{"compound": "La2AsSe", "space_group": "Pmmn", "system": "neutral arsenic-site vacancy, 32-atom host supercell, chemical potentials taken from the elemental phases", "method": "r2SCAN", "E_form [eV]": 4.47}
{"compound": "ScRh3C", "space_group": "Pm-3m", "system": "neutral rhodium-on-scandium antisite, 35-atom host supercell, chemical potentials taken from the elemental phases", "method": "HSE06", "remark": "doubtful: it includes the strain energy of another functional's geometry", "E_form [eV]": 4.70}
{"compound": "VMoC", "space_group": "P3m1", "system": "neutral molybdenum-site vacancy, 27-atom host supercell, chemical potentials taken from the elemental phases", "method": "vdW-DF-cx", "remark": "doubtful: it includes the strain energy of another functional's geometry", "E_form [eV]": 3.94}
{"compound": "NbWMo2Si8", "space_group": "I4/mmm", "system": "neutral silicon-site vacancy (next to 4 Mo, 1 Nb and 5 Si), 24-atom host supercell, chemical potentials taken from the elemental phases", "method": "MACE-MPA-0 (machine-learned potential)", "E_form [eV]": 2.23}
{"compound": "WSTe", "space_group": "P-6m2", "system": "neutral interstitial hydrogen atom, 24-atom host supercell, chemical potentials taken from the elemental phases", "method": "SevenNet-0+D3(BJ) (machine-learned potential)", "E_form [eV]": 0.51}
{"compound": "Zr5Ag", "space_group": "P4/mmm", "system": "neutral zirconium-site vacancy (site 1 of 3), 24-site supercell, μ_Ag at the Ag-rich limit", "method": "mBEEF", "remark": "doubtful: it includes the strain energy of another functional's geometry", "E_form [eV]": 2.18}
{"compound": "In5NP2As2", "space_group": "Cm", "system": "neutral indium interstitial, 30-atom host supercell, chemical potentials taken from the elemental phases", "method": "HSE06", "remark": "doubtful: it includes the strain energy of another functional's geometry", "E_form [eV]": 2.47}
{"compound": "HfNb2VN4", "space_group": "P3m1", "system": "neutral N interstitial, 32-atom cell, from the pure elements", "method": "PBEsol", "E_form [eV]": 4.19}
{"compound": "Hf2AlN MAX phase", "system": "neutral nitrogen-on-aluminum antisite, 32-atom host supercell, chemical potentials taken from the elemental phases", "method": "SevenNet-0 (machine-learned potential)", "E_form [eV]": 0.76}
{"compound": "TiRu3O8", "space_group": "P2/m", "system": "neutral titanium-site vacancy, 48-atom host supercell, chemical potentials taken from the elemental phases", "method": "MACE-MPA-0 (machine-learned potential)", "E_form [eV]": 8.44}
{"compound": "Ag5Al7", "space_group": "Pm", "system": "neutral Ag vacancy (site 3 of 4), 24-atom cell, Al-rich", "method": "MACE-MPA-0 (machine-learned potential)", "E_form [eV]": 0.50}
{"compound": "Sc2CoAl8", "space_group": "P4/mmm", "system": "neutral interstitial carbon atom, 33-atom host supercell, chemical potentials taken from the elemental phases", "method": "PBEsol", "E_form [eV]": 0.90}